r2SCAN+rVV10 with HSE06 band edges predicts that the Li2O(111)/AgCoO2(0001) interface has a valence offset (film less substrate) of -2.78 eV and a conduction offset (film less substrate) of 1.09 eV.
DFT-HSE06 gives P-4m2 AlGaAs2(100) [zincblende (110)] on F-43m AlAs(110) (remark: not checked against measurements) a valence offset (film less substrate) of 0.27 eV and a conduction offset (film less substrate) of 0.06 eV.